| Crystal | Space group | System | Method | Remark | Calculated bandgap energy [eV] | measured |
|---|---|---|---|---|---|---|
| Ge6 Se8 Sn1 | R-3 | ultrathin sheet, 2 layers | SOGGA | - | 0.57 | - |
| zirconium indium nitride (Zr2InN) | Cmcm | (001) slab, 4.6 Å film | HSE06 hybrid DFT | - | 0.00 | - |
| Pb5 Se3 Te2(010) | Immm | 6.3 Å film | HISS+SOC | - | 0.96 | - |
| InSn intermetallic | Pmmn | (001) slab, 6.7 Å film | r2SCAN meta-GGA | - | 0.00 | bulk InSn (phase not stated): band gap 0 eV (a metal, no gap) |
| BaZrIr | P4/nmm | (100) surface, 7.0 Å film | vdW-DF3-opt1 | - | 0.00 | - |
| Rb2 S1 Se2 | Cmc21 | - | MS2 | - | 1.43 | - |
| Mo4Cr | I4/m | (110) surface, 4.9 Å film | r2SCAN+rVV10 | - | 0.00 | - |
| Ag1 Cu1 Hg1 S4 Si1 | I-4 | - | HSE06 hybrid DFT | - | 1.49 | - |
| MoIr intermetallic | P4/mmm | (101) slab, 8.9 Å film | HISS+SOC | - | 0.00 | bulk MoIr (Pmma): band gap 0 eV (a metal, no gap) |
| InAl3BAs5 | R3m | (11-20) surface, 7.9 Å film | r2SCAN meta-GGA | - | 1.24 | - |
| magnesium yttrium telluride (MgY4Te5) | I4/m | - | r2SCAN+SOC | - | 0.00 | - |
| Mn2Fe3Pd3Ni2 intermetallic | P4mm | (110) slab, 3.8 Å film | HSEsol | not the ground state | 0.00 | - |
| tungsten titanium vanadium carbide (WTi2VC4) | R3m | (11-20) slab, 7.5 Å film | HSE06 hybrid DFT | - | 0.00 | - |
| gallium manganese tungsten oxide (Ga2MnWO8) | Cmmm | - | PBEsol+DMFT | - | 1.84 | - |
| ilmenite-type ZnGeO3(10-11) | R-3 | 8.2 Å film | HSE06 hybrid DFT | - | 3.58 | - |
| Pt2NiAg | - | (11-20) film, about 8 Å thick | HSE06 hybrid DFT | - | 0.00 | - |